Calculated properties

When Hf₇AsO₁₆ [P1, triclinic] is calculated with r2SCAN, the G is 99 GPa and the elastic modulus (E) is 253 GPa.